First-principles data

Compound & Symmetry & System & Functional & Remark & Result \\
\hline
Si:Te (Fd-3m, 3.12 at.% substitutional, N_Te = 1.5×10²¹ cm⁻³) & - & neutral dopants arranged periodically, fixed undoped r2SCAN cell, without spin-orbit interaction & TASK on r2SCAN geometries & the same calculation in HSE06 missed its lab check & calculated change in E$_g$ with doping (host-like valence edge to host-like conduction edge) -0.208 eV \\
amorphous oxide of Ga and Zn in the atomic ratio 1:1 & - & Ga atom (bonded to 4 O; 2.84 Å from the defect) at interstitial H (charge -1; as a hydroxyl; nearest metals Ga at 2.4 Å, Zn at 2.4 Å, Ga at 2.7 Å, Ga at 2.8 Å and Ga at 2.8 Å) & r2SCAN & such values missed their lab check; a learned potential made the glass; metals trap two of the electrons, and in HSE06 such forms are almost never as stable as charge +1; includes a lasting rearrangement of the glass; the sign means little, as η is near 1 & ⁷¹Ga quadrupolar coupling constant C_Q -9.8 MHz; electric field gradient asymmetry parameter 0.93 \\
gas-phase dissociation LaHEt2⁻ → LaHEt + C2H5⁻ & - & - & ωB97M-V//ωB97X-D3(BJ) & not checked against measurements & ΔE$_{diss}$(0 K) 3.32 eV \\
vacuum-separated ZrO$_2$ (100) slab containing 8 cation planes and constructed from the tetragonal structure (space group P42/nmc) & - & indexed with a = 3.6 Å, b = 3.6 Å, c = 5.2 Å, coverage of 1 NH$_3$ per 37 Å² on each surface & PBEsol on r2SCAN+rVV10 geometries & not checked against measurements; it may have no barrier to the lower form; rough, as the bare film leaves this phase; only metastable & integral adsorption energy per NH$_3$, starting from the uncovered film (negative for exothermic uptake) -0.520 eV \\
β-Si$_3$N$_4$ (0001) surface with NH$_2$ and NH densities of 6.0 and 6.0 nm⁻², respectively & - & reaction N-H* + SiMe2(NMe2)2 → N-SiMe(NMe2)2* + CH4 (first ligand exchange), surface cell area 1.50 nm² & HSE06-D3(BJ)//r2SCAN+rVV10 & r2SCAN+rVV10 missed its lab check on barriers & activation energy with respect to the adsorbed reactant 2.65 eV; apparent activation energy (TS relative to the separated reactants) 2.00 eV; energy barrier of the reverse surface reaction, from adsorbed products 3.38 eV; overall kinetic barrier for reaction and desorption (largest cumulative climb between any state and a later one) 2.65 eV \\
monoclinic ordered Hf$_{0.5}$Zr$_{0.5}$O$_2$ & #7 & complex of the hafnium vacancy and a hydrogen interstitial (V$_\text{Hf}$–H$_\text{i}$), polar orthorhombic phase, alternating Hf/Zr (001) layers, charge state -1 & r2SCAN & such values missed their lab check, which had only other elements & Zr 3d initial-state CLS (binding-energy scale, perfect-crystal reference) of one atom at a distance of 3.0 Å from the defect centre -0.29 eV; Zr 3d initial-state CLS (binding-energy scale, perfect-crystal reference) of one atom at a distance of 3.1 Å from the defect centre -0.35 eV; Zr 3d initial-state CLS (binding-energy scale, perfect-crystal reference) of one atom at a distance of 3.2 Å from the defect centre 0.01 eV; Zr 3d initial-state CLS (binding-energy scale, perfect-crystal reference) of one atom at a distance of 3.4 Å from the defect centre -0.21 eV; Zr 3d initial-state CLS (binding-energy scale, perfect-crystal reference) of one atom at a distance of 4.0 Å from the defect centre -0.34 eV \\
amorphous InGaZnO4 & - & Zn atom (neighbours O at 1.91, 1.92, 1.96 and 2.14 Å; nearest metal In at 3.03 Å), defect-free, quenched sample 1 & HSE06 ΔSCF on r2SCAN geometries & not checked against measurements; a learned potential made the glass & core-electron binding energy shift ΔCEBE of Zn 2p from the Zn mean in the defect-free film 0.46 eV \\
the aqueous cleavage of the Si-Si bond of SiH2(SiH3)-SiH3 (a cluster model of silicon) by HF with HCl & - & 3 further explicit waters, etchant at 1 mol/L, its parts already together, direct path with no adduct & ωB97M-V/SMD//B3LYP-D4 & this method missed its lab check; a structure keeps a stray imaginary mode & ΔG$_{RC}$ relative to isolated reactants (T = 25 °C) 29.8 kJ/mol \\
cubic Al$_3$Sc & #221 & vacancy on the Al sublattice at a superlattice intrinsic stacking fault on the (111) plane, R = 1/3[$\bar{1}$$\bar{1}$2] & RPBE on r2SCAN geometries & not checked against measurements; the reference site may not be converged & E$_{seg}$ at the site nearest the fault plane, negative for binding -0.206 eV \\
monoclinic (P21/c) HfO2 with Ca on 3.12% of the cation sites and compensating vacancies on 1.56% of the O sites & - & stress-free, one quasi-random Hf31CaO63 cell & r2SCAN+rVV10 & not checked against measurements & K$_{VRH}$ 194 GPa; G$_H$ 99 GPa \\
Ta(110) (clean surface) & - & ordered monolayer of the carboxylic acid C19H38O2 (R-COOH → RCOO* + ½ H2, R = octadecyl), molecular coverage 3.72 nm⁻², 2 per periodic cell & BEEF-vdW on rev-vdW-DF2 geometries & not checked against measurements; a carboxylate has bent over, and binds through its carbon too & energy change per molecule on reaction of the gas with the uncoated surface (negative if energy is released) -3.50 eV \\
Si$_{30}$C$_{10}$O$_{55}$H$_{30}$ model of organosilicate glass (SiCOH) with a methyl-to-silicon ratio of 1:3 & - & reaction Si-O + NH3 → Si-NH2 + H-O of one molecule with one Si-O bond, one scissile bond of 1.62 Å selected for a low-lying transition state, with 4 O around the target Si and 2 Si around the leaving O, whose other bond is at 122° to it & r2SCAN on r2SCAN+rVV10 geometries & the same calculation in r2SCAN+rVV10 missed its lab check on reaction energies; the glass is a bond-switching model & Δ$_r$E relative to the infinitely separated molecule and glass, negative if exoergic 0.38 eV \\
gas-phase reaction HfF3Cl → HfF3 + Cl & - & - & CCSD(T)//PBE0-D3(BJ) & not checked against measurements & BDE_298 509.7 kJ/mol \\
zincblende BP & #216 & carbon interstitial (C$_\text{i}$), chemical potentials referenced to the elemental phases & HSE06 & a lower state may be missing; not checked against measurements & formation energy with the Fermi level at midgap 5.78 eV; equilibrium charge state for a mid-gap Fermi level 0.00 e; E$_f$(q = +1, E$_F$ = E$_{VBM}$) 4.84 eV; E$_f$(q = 0, E$_F$ = E$_{VBM}$) 5.78 eV; E$_f$(q = -1, E$_F$ = E$_{VBM}$) 7.42 eV \\
CH$_3$CCC(CH$_3$)O on Al/Ni-terminated NiAl(110) & - & - & r2SCAN+rVV10//rev-vdW-DF2 & the same calculation in rev-vdW-DF2 missed its lab check & adsorption energy E$_{ads}$ (negative = bound) -2.99 eV; energy of formation from CH$_4$(g), H$_2$O(g) and H$_2$(g) 5.31 eV \\
amorphous In-Ga oxide (In:Ga = 1:1) & - & O atom (bonded to 3 In; 2.94 Å from the defect) at an O vacancy (charge 0; the missing O was bonded to 2 In and 1 Ga; nearest metals Ga at 1.7 Å, In at 1.9 Å, In at 2.0 Å, Ga at 3.7 Å and In at 3.7 Å) & r2SCAN & such values missed their lab check; a learned potential made the glass; the structure isn't a minimum in HSE06 & electric quadrupole coupling constant C_Q of the O-17 nucleus 4.30 MHz; electric field gradient asymmetry parameter 0.33 \\